Calculated properties

DFT-PBEsol run on BaSb (C2/m, #12) finished: electronic density of states near the Fermi level (within about 0.2 eV) = 0.261 states/eV per atom, average band velocity magnitude at E_F = 2.770 10⁵ m/s, isotropic shear modulus μ (Hill approximation) = 15.56 GPa, VRH Young's modulus = 40.07 GPa, energy per atom referenced to the P6̄2m structure = 26.52 meV atom⁻¹, Poisson's ratio (Hill) = 0.287
DFT (LDA) run on CAuClSe (Cmcm, #63), -1.5% isotropic strain within the (010) plane finished: hole effective mass (harmonic mean over directions) = 1.298 m₀
SevenNet-l3i5 (machine-learned potential) run on Sr2NaO2I (R-3m) finished: isotropic shear modulus μ (Hill approximation) = 12.34 GPa, VRH Young's modulus = 33.43 GPa, elastic tensor component C11 = 70.12 GPa, elastic tensor component C12 = 29.88 GPa, elastic tensor component C13 = 16.46 GPa, elastic tensor component C33 = 78.38 GPa
PBEsol+DMFT run on Fe₃CoSi₄ (R3, #146), (0001) plane strained biaxially by +3.6%, remaining dimensions unchanged finished: largest persistent d-electron local moment in the paramagnet = 0.500 μ_B, highest instantaneous on-site magnetic moment of the d electrons = 1.699 μ_B, quasiparticle mass enhancement 1/Z = 1.661
DFT-r2SCAN run on YbAg₂P₂ (P3̄m1, #164) finished: heat of formation = -0.51 eV/atom
PET-MAD-S 1.6 (machine-learned potential) run on NaCdF₃ (R3c, #161) finished: isotropic shear modulus μ (Hill approximation) = 20.77 GPa, VRH Young's modulus = 55.48 GPa, elastic tensor component C11 = 88.00 GPa, elastic tensor component C12 = 49.91 GPa, elastic tensor component C13 = 42.43 GPa, elastic tensor component C33 = 67.51 GPa
DFT-r2SCAN run on Nb3Ru2Mo3 (Immm) finished: density = 9.989 g/cm3, average nearest-neighbor distance ⟨d_NN⟩ = 2.678 Å, a-axis length = 3.167 Å, b-axis length = 4.505 Å, unit cell dimension c = 17.91 Å, mean Ru-site bond distance (CN = 14) = 2.899 Å
PBEsol+DMFT run on NbWZr₂S₈ (P3m1, #156) finished: largest persistent d-electron local moment in the paramagnet = 0.273 μ_B, highest instantaneous on-site magnetic moment of the d electrons = 1.696 μ_B, quasiparticle mass enhancement 1/Z = 1.184
DFT-r2SCAN run on Al₅Sb₃Se₃ (Pmm2, #25), +1.6% [010] uniaxial strain finished: computed minimum direct energy gap = 1.147 eV
vdW-DF-cx run on BaPbHfNbO₆ (P4/nmm, #129) (remark: doubtful: it includes the strain energy of another functional's geometry) finished: heat of formation = -2.91 eV/atom
DFT-PBEsol run on FePtNi₃ (Imm2, #44) finished: electronic density of states near the Fermi level (within about 0.2 eV) = 1.128 states/eV per atom, spin polarization around the Fermi energy = -64.12 %, largest local magnetic moment (spin contribution) = 2.791 μ_B
SevenNet-l3i5 (machine-learned potential) run on Mo₃CrN₄ (R3̄m, #166) finished: volume per atom = 10.0 Å³ per atom